DFT results

diamond cubic Si, substitutional Zr impurity (Zr$_{\mathrm{Si}}$) | DD-RSH-CAM | distance from the Zr atom to its nearest neighbour, Si (charge +2): 2.60 Å | displacement of the Zr atom from the lattice site (charge +2): 0.96 Å | distance from the Zr atom to its nearest neighbour, Si (charge +1): 2.57 Å | displacement of the Zr atom from the lattice site (charge +1): 0.90 Å | distance from the Zr atom to its nearest neighbour, Si (charge 0): 2.52 Å | displacement of the Zr atom from the lattice site (charge 0): 0.96 Å
4H-SiC (space group P6$_{3}$mc), substitutional Zr on the C site (Zr$_{\mathrm{C}}$), 2a site, CN = 4 (Si), d$_{avg}$ = 1.89 Å | r2SCAN | distance from the Zr atom to its nearest neighbour, Si (charge +4): 2.33 Å | displacement of the Zr atom from the lattice site (charge +4): 1.05 Å | distance from the Zr atom to its nearest neighbour, Si (charge +3): 2.34 Å | displacement of the Zr atom from the lattice site (charge +3): 1.01 Å | distance from the Zr atom to its nearest neighbour, Si (charge +2): 2.34 Å | displacement of the Zr atom from the lattice site (charge +2): 0.96 Å